First-principles data

[r2SCAN] Mg3Pt12Sb (P4/mmm): reflectance at 450 nm = 60 %, reflectance at 550 nm = 63 %, reflectance at 633 nm = 65 %, reflectance at 650 nm = 65 %
[r2SCAN+rVV10] BiAg₂SbTe₄ (P2/m): spectral width of the indefinite-permittivity range = 0.00 eV, average interband ε₂ between 800 and 2500 nm = 13
[r2SCAN] K2SrCu3F12 (R-3m): unsigned quadrupole coupling constant (QCC) of Sr = 63.3 MHz, highest nuclear quadrupole resonance frequency of strontium = 10.5 MHz, principal component of the electric field gradient at the copper site = -7.04 ×10²¹ V/m², asymmetry parameter η of the Cu EFG tensor = 0.02, unsigned quadrupole coupling constant (QCC) of Cu = 37.4 MHz, highest nuclear quadrupole resonance frequency of copper = 18.7 MHz
[r2SCAN] GaCu₂Pt₅Y₂ (P4/mbm): mean atomic volume = 16.6 A^3/atom